{"compound": "gaseous WF2(NH2)⁻", "system": "triplet, anion of: amidodifluorotungsten", "method": "ωB97X-D3(BJ)", "Hirshfeld atomic charge of W [e]": -0.09, "partial charge per F atom (Hirshfeld) [e]": -0.32, "Hirshfeld fragment charge of the amide (NH2) ligand [e]": -0.26, "unpaired spin population on tungsten from Hirshfeld analysis": 1.82, "Hirshfeld spin population ρ_spin of each F": 0.06, "Hirshfeld spin population on the NH2 ligand": 0.06}
{"compound": "Σ61 (954)[-111] symmetric tilt grain boundary in bcc W", "method": "PBEsol + Landauer transport", "remark": "the same calculation in r2SCAN missed its lab check", "area-normalized resistance [fΩ m²]": 1.08, "electron reflection coefficient R (mean) [%]": 49.9, "Landauer conductance per unit cross-sectional area [×10¹⁵ S/m²]": 0.4606}
{"compound": "otherwise clean Ge(001)-(2×1) surface", "system": "reaction Br* + H* → HBr(g) (recombinative desorption) at neighbouring atoms of two dimers in one row (Ge-Br and Ge-H), 2.56 nm² simulation cell", "method": "HSE06-D3(BJ)//r2SCAN+rVV10", "remark": "r2SCAN+rVV10 missed its lab check on barriers; no saddle was found", "E_a [eV]": 1.94}
{"compound": "(110) rs-MgO/rs-CaO SL", "system": "3 and 1 cation planes in turn, stress-free, space group Pmmm, pseudocubic axes a ≤ b", "method": "PBEsol on r2SCAN+rVV10 geometries", "remark": "not checked against measurements", "mean Born dynamical charge of magnesium in the a direction [e]": 2.02, "bb component of the Born effective charge tensor averaged over Mg sites [e]": 2.02, "average c-axis Born charge of magnesium [e]": 2.03, "mean Born dynamical charge of calcium in the a direction [e]": 2.28, "bb component of the Born effective charge tensor averaged over Ca sites [e]": 2.28, "average c-axis Born charge of calcium [e]": 2.41}
{"compound": "reaction Co(tmeda)Cl* → CoCl* + tmeda* on Si-terminated CoSi2(111)", "system": "tmeda: tetramethylethylenediamine", "method": "RPBE//rev-vdW-DF2", "remark": "only an estimate, as no saddle converged", "reaction barrier measured from the adsorbed reactant [eV]": 0.13}
{"compound": "wet chemical oxidation of the Si-Si bond in silicon (cluster model Si(SiH3)F2-SiH3) by aqueous ClO⁻", "system": "3 addl. explicit H2O, 1 M etchant, alt. path (not lowest found), stepwise oxidation", "method": "ωB97M-V/C-PCM//B3LYP-D4", "remark": "this method missed its lab check", "ΔG‡(25 °C, largest rise from reactants or any earlier minimum) [kJ/mol]": 48.3}
{"compound": "hydroxylated α-Al2O3 substrate, (0001) face, bridging OH site density 15.3 nm⁻²", "system": "reaction O-H* + MoCl5 → O-MoCl4* + HCl (first ligand exchange), 1.37 nm² simulation cell", "method": "rev-vdW-DF2//r2SCAN+rVV10", "remark": "not checked against measurements", "E_ads of the unreacted molecule (negative = bound) [eV]": -1.18, "reaction energy with both reactants and products at infinite separation [eV]": -1.09, "reaction energy for the lowest-energy site found, between separated reactants and separated products [eV]": -1.14, "energy of reaction from isolated reactants to adsorbed products, before any product desorbs [eV]": -1.52, "product desorption energy [eV]": 0.43}
{"compound": "amorphous-phase Ga2O3", "system": "O vacancy holding one H (charge 0; as H on metal; the missing O was bonded to 3 Ga; nearest metals Ga at 1.7 Å, Ga at 1.9 Å, Ga at 2.1 Å, Ga at 2.8 Å and Ga at 3.1 Å)", "method": "LAK on r2SCAN geometries", "remark": "not checked against measurements; a learned potential made the glass; this form is never the stable one in HSE06", "standard deviation of the full EPR spectrum due to In, Ga and H hyperfine splittings [mT]": 111.7, "overall ESR hyperfine broadening from In, Ga and H nuclei (standard deviation σ, single dominant nucleus excluded) [mT]": 48.6, "spin participation ratio (as a fraction of a cell of about 180 atoms)": 0.041}
{"compound": "Si2H6/Si(111):H, with each top-layer Si bonded to a single H", "system": "associative (non-dissociative) adsorption at 0.87 nm⁻²", "method": "RPBE-D3//r2SCAN+rVV10", "remark": "not checked against measurements", "E_slab+ads − E_slab − E_ads,free [eV]": -0.22}
{"compound": "gas-phase reaction Al(MeCp)(CH3)2 → Al(MeCp)(CH3) + CH3", "method": "r2SCAN-D4//PBE0-D3(BJ)", "remark": "not checked against measurements", "298 K enthalpy of reaction [kJ/mol]": 296.9}
{"compound": "monoclinic HfZrO4 (HZO)", "space_group": "Pc", "system": "migration of the silver interstitial, an ordered alloy, path: the lowest for long-range travel along one line, charge +2", "method": "HSE06", "remark": "a rival form or path lies close; the supercell may bias an open shell's anisotropy; not checked against measurements", "ΔP_min, lowest principal value of the transition-state elastic dipole tensor less the orientational average of the ground-state one (P > 0 for expansion) [eV]": -5.4, "middle eigenvalue of ΔP = P_saddle − ⟨P_ground state⟩, with ⟨ ⟩ the average over orientations (positive for lattice expansion) [eV]": 3.2, "highest principal value of the activation elastic dipole tensor (saddle point minus orientation-averaged ground state, positive for expansion) [eV]": 18.4}
{"compound": "gaseous MoH2Cl4⁻", "system": "doublet, rearranged, anion of: tetrachlorodihydridomolybdenum", "method": "ωB97X-D3(BJ)", "E_ZPE [eV]": 0.574, "smallest harmonic wavenumber [1/cm]": 31, "highest harmonic frequency ω_max [1/cm]": 3131}